DFT results

r²SCAN+rVV10 predicts that Li2PdI6 [P-31m, #162] has an exfoliation energy normalised by in-plane area of 11.8 meV/Å², an energy of exfoliation of 56 meV/atom and an exfoliation energy from a more stable stacking of 14.3 meV/Å².
DFT-HSE06 predicts that a pair made of lanthanum on the zirconium site and aluminum on the zirconium site in m-ZrO2 (remark: shallow levels aren't counted) has a lowest charge at which the defect is stable of -2 e.
r²SCAN+rVV10 with HSE06 band edges predicts that S vacancy in Sr6SeS5 [C2/m] (site 4g at 0 0.33 0) (remark: further charges may be stable) has a ZPL of the conduction-band-to-defect transition (initial charge state +2) of 1.78 eV, a structural relaxation energy after a defect of charge +2 captures an electron of 0.52 eV, an average phonon energy for electron capture in charge state +2 of 21 meV, a S (Huang–Rhys, lower bound) for e⁻ capture at q = +2 of 24.4, a classical barrier for electron capture by multiphonon emission at a center of charge +2 of 0.78 eV and a vertical emission energy for radiative electron capture by the +2 state of 1.27 eV.
r²SCAN+rVV10 with HSE06 band edges gives interstitial Te in CsAgHfTe3 [P21/m] (in the growth that favours it most) (remark: further charges may be stable) a formation energy in the 0 charge state with the Fermi level at the valence band maximum of 0.98 eV, a formation energy in the -1 charge state with the Fermi level at the valence band maximum of 1.88 eV and a formation energy in the -2 charge state with the Fermi level at the valence band maximum of 3.42 eV.
DFT-HSE06 gives the (011) surface of BaSrTa2O7 [Immm] (ending in half a plane of Sr over 2 O, from the bulk band edges) an electron affinity (EA) of 3.05 eV.
r²SCAN+rVV10 with HSE06 band edges gives a vacant sulfur site in bulk Janus 3R-MoSeS (in the growth that favours it most) a defect formation energy at mid-gap of 1.78 eV.
r²SCAN with HSE06 band edges gives a lithium interstitial in orthorhombic Ca2Si a (+1/0) donor level above the valence band of 0.70 eV and a (+1/0) donor level below the conduction band of 0.01 eV.
DFT-r2SCAN predicts that cementite-type Co3C has a magnetic moment on the carbon atom of -0.06 μ_B.
r²SCAN+rVV10 with HSE06 band edges gives a hydrogen interstitial in CsSmSiS4 [P2_12_12_1, #19] (in the growth that favours it most) a defect formation energy at mid-gap of 1.61 eV.
DFT-r2SCAN predicts that one germanium and one nickel atom with their lattice sites swapped in CaNiGe2 [Cmcm, #63] (charge: 0) has an E_f (close antisite pair) of 0.75 eV.
DFT-r2SCAN predicts that the LaMgFe2Al7 (010) surface [Pbam, #55] (Al-terminated, with LaAl2 beneath) has a WF of 4.09 eV.
DFT-r2SCAN gives the HfSn2 (10-10) surface [P6_222, #180] (Hf-terminated, with 2 Sn beneath) a WF of 3.65 eV.
r²SCAN+rVV10 gives an excess electron self-trapped as a small polaron in AsS2 [P2_1, #4] (remark: no self-trapped carrier was found) an energy gain upon self-trapping of 0.00 eV.
DFT-r2SCAN gives the L21 Pd2MnIn (100) surface (terminated by half a layer of MnIn, with 2 Pd beneath) a scalar surface stress ½ Tr f (positive if tensile) of 1.8 N/m.
r²SCAN with HSE06 band edges gives a vanadium-on-scandium antisite in zircon-type ScVO4 (in the growth that favours it most) (remark: further charges may be stable) a defect formation energy at mid-gap of 0.77 eV.
DFT-r2SCAN gives the In6S7 (10-2) surface [P2_1/m, #11] (In-terminated, with 2 S beneath) a surface formation energy of 0.27 J m-2.